Relaxed structures from a DFT study of an ordered monolayer of the thiol C6HF5S (R-SH → RS* + H*, R = pentafluorophenyl, H* on a surface anion) on bare wurtzite ZnO(10-10)

They can include metastable forms, forms that only their symmetry keeps from distorting, and reference structures, such as a clean host or a free molecule. Many lattices were held, and may come from another functional. Learned potentials proposed many of the starting structures, and made any amorphous part.

A slab (12 C, 10 F, 2 H, 24 O, 2 S and 24 Zn atoms), relaxed in rev-vdW-DF2 with the first 24 atoms held:
74
Lattice="-6.4513 5.1962 0 -3.2257 -5.1962 0 0 0 36" pbc="T T F"
O -4.84 -3.225 1
O -8.066 1.972 1
O -4.84 1.972 1
Zn -8.07 0.163 1.344
Zn -4.844 0.163 1.344
Zn -1.618 0.163 1.344
Zn -3.227 -2.618 1.815
Zn -6.453 2.578 1.815
Zn -3.227 2.578 1.815
O -6.457 -0.655 1.964
O -3.231 -0.655 1.964
O -6.457 4.541 1.964
O -3.223 -3.256 3.765
O -6.449 1.941 3.765
O -3.223 1.941 3.765
Zn -6.452 -0.017 3.878
Zn -3.227 -0.017 3.878
Zn -6.452 5.179 3.878
Zn -4.836 -2.64 4.675
Zn -8.061 2.556 4.675
Zn -4.836 2.556 4.675
O -8.065 -0.666 4.758
O -4.839 -0.666 4.758
O -1.613 -0.666 4.758
O -4.837 -3.266 6.573
Zn -8.058 -0.024 6.644
Zn -4.843 -0.011 6.636
O -8.05 1.958 6.625
O -4.865 1.968 6.605
Zn -1.608 -0.054 6.651
Zn -3.216 2.558 7.537
Zn -3.244 -2.664 7.591
O -3.246 -0.676 7.563
O -6.445 -0.634 7.64
O -6.428 4.532 7.603
Zn -6.455 2.548 7.653
Zn -3.146 -0.072 9.437
O -3.228 1.919 9.381
O -3.273 -3.241 9.479
Zn -6.424 0.006 9.486
Zn -0.077 -0.023 9.475
O -6.432 1.969 9.618
O -1.611 -0.648 10.406
O -4.822 -0.761 10.461
O -8.056 -0.674 10.454
Zn -4.764 2.505 10.524
Zn -4.862 -2.846 10.609
Zn -1.668 -2.548 10.594
H -4.746 -0.39 11.37
H -8.111 -0.267 11.357
S -3.345 1.691 12.225
S -2.621 -3.591 12.421
F -6.512 3.289 12.874
F -6.274 -0.518 13.01
C -3.394 2.451 13.813
C -2.089 -2.73 13.855
C -7.361 3.215 13.941
C -6.414 -1.385 14.055
F -3.67 0.292 14.776
C -3.561 1.633 14.937
F -4.016 -3.49 15.021
C -2.858 -2.787 15.025
C -6.991 3.881 15.102
F -5.85 4.603 15.137
C -6.389 -0.857 15.34
F -6.299 0.478 15.529
C -2.504 -2.14 16.203
C -1.333 -1.389 16.245
C -3.537 2.134 16.235
C -6.558 -1.698 16.439
F -3.306 -2.212 17.286
F -3.677 1.305 17.286
F -0.973 -0.729 17.362
F -6.561 -1.187 17.68

A slab (12 C, 10 F, 2 H, 24 O, 2 S and 24 Zn atoms), relaxed in rev-vdW-DF2 with the first 24 atoms held:
74
Lattice="-6.4513 5.1962 0 -3.2257 -5.1962 0 0 0 36" pbc="T T F"
O -4.84 -3.225 1
O -8.066 1.972 1
O -4.84 1.972 1
Zn -8.07 0.163 1.344
Zn -4.844 0.163 1.344
Zn -1.618 0.163 1.344
Zn -3.227 -2.618 1.815
Zn -6.453 2.578 1.815
Zn -3.227 2.578 1.815
O -6.457 -0.655 1.964
O -3.231 -0.655 1.964
O -6.457 4.541 1.964
O -3.223 -3.256 3.765
O -6.449 1.941 3.765
O -3.223 1.941 3.765
Zn -6.452 -0.017 3.878
Zn -3.227 -0.017 3.878
Zn -6.452 5.179 3.878
Zn -4.836 -2.64 4.675
Zn -8.061 2.556 4.675
Zn -4.836 2.556 4.675
O -8.065 -0.666 4.758
O -4.839 -0.666 4.758
O -1.613 -0.666 4.758
O -4.838 -3.222 6.618
Zn -8.075 -0.039 6.639
Zn -1.608 -0.006 6.635
O -8.073 1.938 6.57
O -4.832 1.938 6.615
Zn -4.84 -0.051 6.657
Zn -3.202 -2.617 7.577
O -6.476 -0.681 7.586
O -3.198 -0.624 7.62
Zn -6.473 2.524 7.568
Zn -3.23 2.526 7.637
O -6.46 4.519 7.601
O -3.154 -3.263 9.435
Zn -6.392 -0.032 9.449
O -6.524 1.95 9.449
Zn -6.459 5.182 9.428
Zn -3.278 -0.041 9.522
O -3.207 1.957 9.592
O -8.072 -0.72 10.437
O -4.86 -0.649 10.382
Zn -4.774 -2.543 10.508
O -1.589 -0.72 10.492
Zn -4.873 2.403 10.536
Zn -8.062 2.435 10.696
H -8.036 -0.395 11.365
H -1.555 -0.286 11.379
S -3.555 -3.519 12.25
S -6.136 1.711 12.34
F -3.348 -0.547 13.006
F -7.007 -1.628 13.118
C -3.804 -2.751 13.813
C -5.822 2.547 13.852
C -3.633 -1.381 14.038
C -4.687 3.324 14.111
F -0.946 0.305 14.788
F -7.775 1.557 14.762
C -4.074 -3.546 14.932
C -6.678 2.332 14.939
C -3.73 -0.832 15.312
C -7.649 -1.351 15.374
F -3.647 0.507 15.487
F -6.53 -0.627 15.596
C -4.153 -3.023 16.217
C -6.45 2.859 16.204
C -3.975 -1.654 16.41
C -5.308 3.625 16.428
F -7.329 2.636 17.202
F -4.378 -3.833 17.271
F -4.078 -1.121 17.639
F -8.288 -1.04 17.638

A slab (12 C, 10 F, 2 H, 24 O, 2 S and 24 Zn atoms), relaxed in rev-vdW-DF2 with the first 24 atoms held:
74
Lattice="9.677 0 0 0 5.1962 0 0 0 36" pbc="T T F"
O 1.611 1.972 1
O 4.837 1.972 1
O 8.062 1.972 1
Zn 1.607 0.163 1.344
Zn 4.833 0.163 1.344
Zn 8.059 0.163 1.344
Zn 3.224 2.578 1.815
Zn 6.45 2.578 1.815
Zn 9.676 2.578 1.815
O 3.22 4.541 1.964
O 6.446 4.541 1.964
O 9.671 4.541 1.964
O 0.003 1.941 3.765
O 3.228 1.941 3.765
O 6.454 1.941 3.765
Zn -0.001 5.179 3.878
Zn 3.225 5.179 3.878
Zn 6.45 5.179 3.878
Zn 1.616 2.556 4.675
Zn 4.841 2.556 4.675
Zn 8.067 2.556 4.675
O 1.612 4.53 4.758
O 4.838 4.53 4.758
O 8.064 4.53 4.758
O 1.577 1.941 6.599
O 4.878 1.949 6.58
O 8.077 1.958 6.629
Zn 4.85 5.171 6.632
Zn 8.076 5.17 6.645
Zn 1.593 5.152 6.65
Zn 3.23 2.54 7.509
O 3.242 4.522 7.542
Zn 6.457 2.551 7.602
O 6.455 4.543 7.621
O 9.658 4.536 7.627
Zn 0.005 2.542 7.66
O 3.293 1.886 9.349
Zn 6.437 0.011 9.445
Zn 3.141 5.114 9.427
O 6.456 1.972 9.529
Zn 0.116 5.144 9.522
O 0.015 1.935 9.596
O 1.645 4.425 10.377
O 4.861 4.455 10.435
O 8.047 4.529 10.421
Zn 1.732 2.531 10.491
Zn 4.835 2.444 10.555
Zn 8.101 2.492 10.626
H 4.682 4.866 11.318
H 8.087 4.908 11.333
S 3.325 1.494 12.072
S 7.382 1.679 12.642
F 9.513 3.95 12.616
F 4.801 4.684 13.709
C 3.461 1.465 13.821
C 8.914 3.724 13.821
C 7.987 2.686 13.956
F 2.139 3.417 14.084
C 4.13 0.41 14.45
C 2.797 2.375 14.645
F 0.466 0.381 14.663
C 9.273 4.562 14.869
C 7.494 2.492 15.256
F 6.628 1.477 15.496
C 4.124 0.256 15.831
C 2.76 2.231 16.027
C 8.739 4.356 16.137
C 7.849 3.301 16.332
F 4.808 4.438 16.406
C 3.43 1.166 16.628
F 2.088 3.124 16.787
F 9.08 5.167 17.156
F 7.33 3.072 17.552
F 3.425 1.027 17.963

A slab (6 C, 5 F, 1 H, 16 O, 1 S and 16 Zn atoms), relaxed in rev-vdW-DF2 with the first 16 atoms held:
45
Lattice="6.4513 0 0 0 5.1962 0 0 0 36" pbc="T T F"
O 1.611 1.972 1
O 4.837 1.972 1
Zn 1.607 0.163 1.344
Zn 4.833 0.163 1.344
Zn 3.224 2.578 1.815
Zn 6.45 2.578 1.815
O 3.22 4.541 1.964
O 6.446 4.541 1.964
O 0.003 1.941 3.765
O 3.228 1.941 3.765
Zn 3.225 5.179 3.878
Zn 6.45 5.179 3.878
Zn 1.616 2.556 4.675
Zn 4.841 2.556 4.675
O 1.612 4.53 4.758
O 4.838 4.53 4.758
O 4.889 1.944 6.599
O 1.564 1.951 6.593
Zn 1.592 5.167 6.65
Zn 4.866 5.155 6.65
Zn 3.225 2.547 7.474
O 3.221 4.529 7.551
Zn 0.002 2.548 7.668
O 0.011 4.543 7.662
O 3.21 1.901 9.317
Zn 3.338 5.134 9.428
O 0.008 1.958 9.638
Zn 6.341 5.16 9.554
O 1.625 4.52 10.419
Zn 1.704 2.485 10.477
Zn 4.736 2.57 10.489
O 4.81 4.487 10.463
H 1.648 4.802 11.359
S 3.198 1.847 12.247
F 1.267 4.076 13.228
C 3.405 3.043 13.525
F 5.576 2.148 13.932
C 2.456 3.996 13.898
C 4.615 3.055 14.235
C 2.69 4.931 14.901
F 1.765 0.674 15.187
C 4.873 3.972 15.248
C 3.907 4.922 15.58
F 6.046 3.944 15.91
F 4.154 0.64 16.539

A slab (6 C, 5 F, 1 H, 16 O, 1 S and 16 Zn atoms), relaxed in rev-vdW-DF2 with the first 16 atoms held:
45
Lattice="-3.2257 5.1962 0 -3.2257 -5.1962 0 0 0 36" pbc="T T F"
O -4.84 1.972 1
O -1.615 1.972 1
Zn -4.844 0.163 1.344
Zn -1.618 0.163 1.344
Zn -3.227 -2.618 1.815
Zn -3.227 2.578 1.815
O -3.231 -0.655 1.964
O -3.231 4.541 1.964
O -3.223 -3.255 3.765
O -3.223 1.941 3.765
Zn -3.227 -0.017 3.878
Zn -3.227 5.179 3.878
Zn -4.836 2.556 4.675
Zn -1.61 2.556 4.675
O -4.839 -0.666 4.758
O -1.613 -0.666 4.758
Zn -1.622 -0.026 6.649
O -4.859 1.935 6.591
O -1.589 1.955 6.597
Zn -4.829 -0.048 6.655
Zn -3.23 2.588 7.501
Zn -3.217 -2.694 7.645
O -3.213 -0.71 7.587
O -3.237 4.58 7.632
O -3.227 1.899 9.324
Zn -3.31 -0.073 9.452
Zn -6.366 -0.037 9.539
O -3.211 -3.24 9.63
O -4.819 -0.682 10.462
O -1.624 -0.71 10.452
Zn -4.739 2.443 10.518
Zn -1.7 2.596 10.461
H -1.691 -0.378 11.375
S -3.179 1.816 12.238
F -1.719 -1.152 13.443
C -2.81 2.978 13.508
F -3.825 -3.096 13.608
C -3.724 3.897 14.032
C -4.773 -2.264 14.113
C -3.429 4.685 15.141
C -4.455 -1.497 15.228
F -1.119 0.339 15.647
C -5.401 -0.611 15.744
F -3.254 -1.623 15.826
F -5.107 0.14 16.821

A slab (6 C, 5 F, 1 H, 16 O, 1 S and 16 Zn atoms), relaxed in rev-vdW-DF2 with the first 16 atoms held:
45
Lattice="6.4513 0 0 0 5.1962 0 0 0 36" pbc="T T F"
O 1.611 1.972 1
O 4.837 1.972 1
Zn 1.607 0.163 1.344
Zn 4.833 0.163 1.344
Zn 3.224 2.578 1.815
Zn 6.45 2.578 1.815
O 3.22 4.541 1.964
O 6.446 4.541 1.964
O 0.003 1.941 3.765
O 3.228 1.941 3.765
Zn 3.225 5.179 3.878
Zn 6.45 5.179 3.878
Zn 1.616 2.556 4.675
Zn 4.841 2.556 4.675
O 1.612 4.53 4.758
O 4.838 4.53 4.758
O 4.88 1.943 6.602
O 1.569 1.951 6.594
Zn 1.594 5.168 6.645
Zn 4.86 5.153 6.652
Zn 3.223 2.548 7.491
O 0.015 4.54 7.65
O 3.215 4.531 7.557
Zn 0.001 2.546 7.659
O 3.202 1.906 9.342
Zn 3.312 5.141 9.435
Zn 6.349 5.152 9.538
O 6.448 1.952 9.623
O 4.805 4.498 10.418
Zn 1.679 2.42 10.49
Zn 4.736 2.58 10.493
O 1.613 4.493 10.459
H 1.645 4.797 11.391
S 3.19 2.483 12.379
F 5.815 0.983 12.454
C 4.861 0.476 13.282
C 3.587 1.06 13.336
F 6.411 3.982 13.913
C 5.216 4.593 14.08
C 2.709 0.559 14.308
F 1.495 1.138 14.464
C 4.312 4.105 15.021
C 3.056 4.7 15.147
F 4.632 3.035 15.775
F 2.183 4.23 16.058

A slab (12 C, 10 F, 2 H, 40 O, 2 S and 40 Zn atoms), relaxed in rev-vdW-DF2 with the first 40 atoms held:
106
Lattice="3.2257 10.3924 0 -6.4513 5.1962 0 0 0 36" pbc="T T F"
O -1.615 1.972 1
O -4.84 7.168 1
O -1.615 7.168 1
O 1.611 7.168 1
O -1.615 12.364 1
Zn -4.844 5.359 1.344
Zn -1.618 5.359 1.344
Zn 1.607 5.359 1.344
Zn -1.618 10.555 1.344
Zn 1.607 10.555 1.344
Zn -0.001 2.578 1.815
Zn -3.227 7.774 1.815
Zn -0.001 7.774 1.815
Zn -3.227 12.97 1.815
Zn -0.001 12.97 1.815
O -3.231 4.541 1.964
O -0.005 4.541 1.964
O -3.231 9.737 1.964
O -0.005 9.737 1.964
O -3.231 14.933 1.964
O 0.003 1.941 3.765
O -3.223 7.137 3.765
O 0.003 7.137 3.765
O -3.223 12.333 3.765
O 0.003 12.333 3.765
Zn -3.227 5.179 3.878
Zn -0.001 5.179 3.878
Zn -3.227 10.376 3.878
Zn -0.001 10.376 3.878
Zn -3.227 15.572 3.878
Zn -1.61 2.556 4.675
Zn -4.836 7.752 4.675
Zn -1.61 7.752 4.675
Zn 1.616 7.752 4.675
Zn -1.61 12.948 4.675
O -4.839 4.53 4.758
O -1.613 4.53 4.758
O -4.839 9.726 4.758
O -1.613 9.726 4.758
O 1.612 9.726 4.758
O -1.555 1.933 6.589
Zn -1.587 5.151 6.65
O -1.601 7.131 6.573
O 1.627 7.143 6.634
O -4.895 7.157 6.598
Zn -1.61 10.367 6.643
O -1.632 12.342 6.578
Zn -4.871 5.172 6.657
Zn 1.6 5.152 6.66
Zn 1.638 10.34 6.664
O -3.219 4.54 7.546
Zn -3.241 7.769 7.475
Zn 0.023 12.959 7.459
Zn -0.019 7.712 7.577
O -0.008 9.691 7.57
O -3.215 9.755 7.606
Zn -3.196 12.973 7.601
Zn -0.008 2.524 7.696
O -0.006 4.531 7.66
O -3.225 14.957 7.679
O -3.247 7.114 9.307
O 0.032 12.318 9.297
Zn -3.345 5.15 9.418
Zn 0.093 10.369 9.417
O -0.045 7.116 9.546
Zn -3.309 10.34 9.501
O -3.171 12.316 9.54
Zn 0.096 5.11 9.562
O -0.01 1.995 9.676
Zn -3.2 15.558 9.676
Zn 1.629 7.903 10.186
Zn -1.708 7.648 10.436
O -1.581 9.688 10.41
Zn -1.505 12.992 10.421
Zn -1.722 2.451 10.539
O -4.805 4.511 10.454
O -1.64 4.507 10.464
Zn -4.735 7.8 10.518
O -4.809 9.724 10.504
O 1.579 9.754 10.467
H -1.544 10.045 11.324
H -1.682 4.846 11.384
S -3.124 7.1 12.257
S -0.095 12.239 12.262
F -2.83 13.149 13.066
C -3.724 3.183 13.339
F -0.493 8.152 13.272
C -2.856 8.476 13.323
F -5.193 8.898 13.492
F -1.441 3.792 13.64
C -1.832 13.883 13.633
C -1.568 8.843 13.736
C -3.926 9.228 13.824
C -2.751 3.978 13.95
C -5.416 4.527 14.486
C -1.345 9.908 14.605
F 2.965 9.988 14.737
C -3.726 10.309 14.678
C -3.078 5.017 14.815
F -0.097 10.228 14.993
C -4.417 5.295 15.085
F 1.677 5.831 15.125
C -2.432 10.648 15.073
F -2.11 5.796 15.342
F -4.743 6.325 15.891
F -2.229 11.694 15.898

A slab (12 C, 10 F, 2 H, 40 O, 2 S and 40 Zn atoms), relaxed in rev-vdW-DF2 with the first 40 atoms held:
106
Lattice="-12.9026 5.1962 0 -3.2257 -5.1962 0 0 0 36" pbc="T T F"
O -8.066 -3.225 1
O -4.84 -3.225 1
O -14.517 1.971 1
O -11.291 1.972 1
O -8.066 1.972 1
Zn -14.521 0.163 1.344
Zn -11.295 0.163 1.344
Zn -8.07 0.163 1.344
Zn -4.844 0.163 1.344
Zn -1.618 0.163 1.344
Zn -6.453 -2.618 1.815
Zn -3.227 -2.618 1.815
Zn -12.904 2.578 1.815
Zn -9.678 2.578 1.815
Zn -6.453 2.578 1.815
O -12.908 -0.656 1.964
O -9.682 -0.656 1.964
O -6.457 -0.656 1.964
O -3.231 -0.656 1.964
O -12.908 4.541 1.964
O -6.449 -3.256 3.765
O -3.223 -3.256 3.765
O -12.9 1.941 3.765
O -9.674 1.941 3.765
O -6.449 1.941 3.765
Zn -12.903 -0.017 3.878
Zn -9.678 -0.017 3.878
Zn -6.452 -0.017 3.878
Zn -3.227 -0.017 3.878
Zn -12.903 5.179 3.878
Zn -8.061 -2.64 4.675
Zn -4.836 -2.64 4.675
Zn -14.513 2.556 4.675
Zn -11.287 2.556 4.675
Zn -8.061 2.556 4.675
O -11.29 -0.666 4.758
O -8.065 -0.666 4.758
O -4.839 -0.666 4.758
O -1.613 -0.666 4.758
O -11.29 4.53 4.758
O -4.825 -3.265 6.575
Zn -14.52 -0.012 6.646
Zn -8.083 -0.033 6.647
O -11.296 1.928 6.579
O -4.86 1.948 6.592
O -14.515 1.971 6.637
O -8.029 1.95 6.592
Zn -11.271 -0.061 6.657
Zn -1.614 -0.053 6.66
Zn -4.822 -0.033 6.656
Zn -6.453 -2.629 7.516
Zn -9.666 2.562 7.5
Zn -3.266 -2.631 7.589
O -9.668 -0.7 7.617
O -3.218 -0.662 7.608
O -12.915 -0.64 7.608
O -6.464 -0.631 7.589
Zn -6.437 2.511 7.648
Zn -12.869 2.555 7.575
O -12.881 4.543 7.635
O -9.656 1.886 9.331
O -6.419 -3.235 9.356
Zn -12.804 -0.07 9.5
Zn -9.743 -0.088 9.508
Zn -6.376 -0.068 9.479
Zn -3.194 -0.018 9.549
Zn -0.095 0.015 9.509
O -12.845 1.93 9.542
O -3.295 -3.22 9.551
O -6.445 1.939 9.622
Zn -1.619 -2.487 10.138
O -8.055 -0.741 10.445
O -4.809 -0.56 10.442
Zn -8.132 2.568 10.446
O -11.301 4.527 10.433
Zn -4.945 -2.482 10.512
O -11.288 -0.702 10.473
O -1.597 -0.656 10.472
Zn -11.195 2.437 10.477
Zn -7.973 -2.885 10.552
H -14.526 -0.399 11.376
H -8.009 -0.399 11.364
S -9.761 2.355 12.341
S -6.489 -2.733 12.403
F -3.769 -3.971 12.596
F -12.536 1.343 12.938
C -1.539 0.46 13.136
C -2.868 0.888 13.069
C -10.204 0.879 13.188
F -7.93 0.211 13.423
C -11.542 0.591 13.486
C -3.83 0.037 13.625
F -5.131 0.4 13.617
C -1.167 -0.747 13.706
C -9.247 0.007 13.715
F -12.768 4.078 13.714
C -2.145 -1.578 14.25
C -3.482 -1.176 14.214
C -11.908 -0.452 14.326
C -9.586 -1.077 14.523
F -13.203 -0.648 14.643
F -1.806 -2.751 14.824
F -4.422 -1.959 14.787
C -10.926 -1.3 14.839
F -8.634 -1.889 15.021
F -8.049 2.859 15.625

A slab (12 C, 10 F, 2 H, 40 O, 2 S and 40 Zn atoms), relaxed in rev-vdW-DF2 with the first 40 atoms held:
106
Lattice="-12.9026 5.1962 0 -3.2257 -5.1962 0 0 0 36" pbc="T T F"
O -8.066 -3.225 1
O -4.84 -3.225 1
O -14.517 1.971 1
O -11.291 1.972 1
O -8.066 1.972 1
Zn -14.521 0.163 1.344
Zn -11.295 0.163 1.344
Zn -8.07 0.163 1.344
Zn -4.844 0.163 1.344
Zn -1.618 0.163 1.344
Zn -6.453 -2.618 1.815
Zn -3.227 -2.618 1.815
Zn -12.904 2.578 1.815
Zn -9.678 2.578 1.815
Zn -6.453 2.578 1.815
O -12.908 -0.656 1.964
O -9.682 -0.656 1.964
O -6.457 -0.656 1.964
O -3.231 -0.656 1.964
O -12.908 4.541 1.964
O -6.449 -3.256 3.765
O -3.223 -3.256 3.765
O -12.9 1.941 3.765
O -9.674 1.941 3.765
O -6.449 1.941 3.765
Zn -12.903 -0.017 3.878
Zn -9.678 -0.017 3.878
Zn -6.452 -0.017 3.878
Zn -3.227 -0.017 3.878
Zn -12.903 5.179 3.878
Zn -8.061 -2.64 4.675
Zn -4.836 -2.64 4.675
Zn -14.513 2.556 4.675
Zn -11.287 2.556 4.675
Zn -8.061 2.556 4.675
O -11.29 -0.666 4.758
O -8.065 -0.666 4.758
O -4.839 -0.666 4.758
O -1.613 -0.666 4.758
O -11.29 4.53 4.758
O -4.827 -3.272 6.575
Zn -14.502 -0.019 6.649
Zn -4.814 -0.021 6.647
O -11.284 1.921 6.574
O -14.534 1.964 6.603
O -8.051 1.966 6.63
O -4.848 1.953 6.58
Zn -11.279 -0.073 6.671
Zn -1.618 -0.057 6.656
Zn -8.073 -0.022 6.657
Zn -6.446 -2.606 7.489
Zn -12.883 2.581 7.501
Zn -3.256 -2.668 7.588
O -12.918 -0.674 7.612
O -9.664 -0.653 7.635
O -3.228 -0.689 7.62
O -6.429 -0.625 7.591
Zn -9.7 2.53 7.581
Zn -6.42 2.563 7.607
O -12.887 4.572 7.633
O -6.429 -3.259 9.324
O -12.904 1.951 9.374
Zn -6.535 -0.054 9.487
Zn -12.795 -0.017 9.493
Zn -3.128 -0.008 9.489
Zn -0.056 -0.041 9.536
O -9.734 1.918 9.497
O -3.28 -3.245 9.56
Zn -9.653 -0.099 9.618
O -6.377 1.918 9.556
Zn -1.587 -2.522 10.195
Zn -8.068 2.631 10.205
O -14.487 -0.655 10.448
O -11.293 -0.704 10.443
O -4.808 -0.647 10.432
Zn -4.915 -2.708 10.509
Zn -7.953 -2.604 10.453
O -8.034 -0.69 10.463
O -1.609 -0.664 10.494
Zn -11.31 2.446 10.536
H -14.436 -0.376 11.389
H -4.862 -0.342 11.364
S -6.327 -2.788 12.37
F -9.184 2.019 12.464
S -12.244 2.013 12.553
F -3.512 -3.732 12.862
C -9.739 0.926 13.09
C -11.131 0.806 13.174
C -2.597 0.919 13.158
C -4.471 -4.536 13.41
F -4.838 0.168 13.424
F -7.528 0.174 13.508
C -8.859 -0.017 13.601
C -3.511 0.006 13.689
C -11.604 -0.344 13.82
F -12.937 -0.56 13.908
C -9.367 -1.143 14.249
C -0.821 -0.396 14.205
C -10.749 -1.3 14.359
C -3.117 -1.078 14.468
F -12.415 4.646 14.478
C -1.763 -1.279 14.736
F -8.535 -2.052 14.8
F -4.036 -1.918 14.988
F -8.022 2.816 14.999
F -14.275 2.889 15.511
